Computed values

Within r2SCAN, a neutral Y vacancy (next to 3 Se and 3 Te) in Y8SbTe4Se3 (R-3m) (32-atom cell) is found to have a density of states within about 0.4 eV of the Fermi energy of 0.430 states/eV per atom.
Within HSEsol, a neutral Ru antisite on the Mo site in Nb2MoRu (P4/mmm, #123) (32-atom cell) is found to have a density of states within about 0.4 eV of the Fermi energy of 0.371 states/eV per atom.
A neutral missing Pt atom (site 3 of 4) in V2Pt9Au (P4/mmm, #123) (24-atom cell) was studied in v2-sregTM, where its density of states within about 0.4 eV of the Fermi energy equals 0.880 states/eV per atom, its degree of spin polarisation around E_F equals 14.67 % and its maximum atom-resolved spin moment equals 1.051 μ_B.
dinickel boride (Pnma, #62) was studied in MS1, where its density of states within about 0.4 eV of the Fermi energy equals 0.598 states/eV per atom.
V13Mo3 (Amm2, #38) was studied in PBEsol, where its density of states within about 0.4 eV of the Fermi energy equals 1.356 states/eV per atom.
Within PBEsol, Ta4C2SiGe (P-6m2) is found to have a density of states within about 0.4 eV of the Fermi energy of 0.347 states/eV per atom.
A neutral Ru-on-Mn antisite in MnRuFeAl (R3m) (32-atom cell) was studied in HSE06, where its density of states within about 0.4 eV of the Fermi energy equals 0.399 states/eV per atom, its degree of spin polarisation around E_F equals -17.24 %, its cell spin magnetic moment equals 15.03 μ_B and its maximum atom-resolved spin moment equals 3.885 μ_B.
A neutral Zn vacancy (8-fold site) in Sr3Zn8Ga3 (P-1) (28-atom cell) was studied in HSE06, where its density of states within about 0.4 eV of the Fermi energy equals 0.356 states/eV per atom.
A neutral missing Bi atom in CoCuSnBi (P3m1, #156) (36-atom cell) was studied in r2SCAN+SOC, where its density of states within about 0.4 eV of the Fermi energy equals 0.645 states/eV per atom.
dimanganese boride (Fddd, #70) was studied in PBEsol, where its density of states within about 0.4 eV of the Fermi energy equals 0.972 states/eV per atom.
Within r2SCAN, a neutral Pt antisite on the Al site in Y2PtAl (P4/mmm, #123) (32-atom cell) is found to have a density of states within about 0.4 eV of the Fermi energy of 0.461 states/eV per atom.
A neutral Ar interstitial in Ag12Zn3Sn (P4/mmm, #123) (32-atom cell) was studied in r2SCAN, where its density of states within about 0.4 eV of the Fermi energy equals 0.268 states/eV per atom.
Cd incorporated on the Al sublattice (next to 2 Co, 2 Ni and 4 Pt) in CoPt3Ni2Al6 (C2/m, #12) (1 in 12) was studied in HSE06 (remark: not the ground state), where its density of states within about 0.4 eV of the Fermi energy equals 0.224 states/eV per atom, its degree of spin polarisation around E_F equals 3.85 %, its cell spin magnetic moment equals 3.978 μ_B and its maximum atom-resolved spin moment equals 1.758 μ_B.
Ag3Al (C2/c) was studied in HSE06, where its density of states within about 0.4 eV of the Fermi energy equals 0.250 states/eV per atom.
Cu substituting for Ni in IrNi (R-3m) (1 in 16) was studied in HSE06, where its density of states within about 0.4 eV of the Fermi energy equals 0.786 states/eV per atom.
Within HSE06, a neutral missing Te atom (3-fold site) in GeBiTe3 (P-1, #2) (30-atom cell) is found to have a density of states within about 0.4 eV of the Fermi energy of 0.417 states/eV per atom.
Cu5AuAg2In6Sn2 (Fmm2, #42) was studied in PBEsol (remark: doubtful), where its density of states within about 0.4 eV of the Fermi energy equals 0.303 states/eV per atom.
Mn4LiCo7Si4 (Fd-3m) (far pair) was studied in r2SCAN, where its density of states within about 0.4 eV of the Fermi energy equals 0.333 states/eV per atom, its degree of spin polarisation around E_F equals 43.33 %, its cell spin magnetic moment equals 38.77 μ_B and its maximum atom-resolved spin moment equals 3.295 μ_B.
Within r2SCAN+D3(BJ), Bi incorporated on the Sn sublattice in tin ditelluride (P63mc, #186) (1 in 8) is found to have a density of states within about 0.4 eV of the Fermi energy of 0.496 states/eV per atom.
Ti3NbGe8 (C222, #21) was studied in PBEsol, where its density of states within about 0.4 eV of the Fermi energy equals 0.320 states/eV per atom.
Within PBEsol, Nb4CoAg2 (Cmmm, #65) is found to have a density of states within about 0.4 eV of the Fermi energy of 1.029 states/eV per atom, a shear modulus (VRH average) of 85.55 GPa, a VRH Young's modulus of 223.3 GPa, a highest zone-center phonon frequency of the computed cell of 322.8 cm⁻¹, a ΔH_mix relative to Nb4Co3 (P6/mmm) and Nb4Ag3 (P6/mmm) of 67.35 meV per atom and a ν_VRH of 0.305.
Within r2SCAN, P incorporated on the S sublattice in a sheet of niobium disulfide (1 in 24) is found to have a density of states within about 0.4 eV of the Fermi energy of 0.344 states/eV per atom.
Fe3Co4Ga (P4/mmm, #123) was studied in r2SCAN+rVV10, where its density of states within about 0.4 eV of the Fermi energy equals 0.247 states/eV per atom, its degree of spin polarisation around E_F equals 22.50 % and its maximum atom-resolved spin moment equals 3.071 μ_B.
La2Pd4Ga3Si (C222, #21) was studied in r2SCAN+D3(BJ), where its density of states within about 0.4 eV of the Fermi energy equals 0.551 states/eV per atom.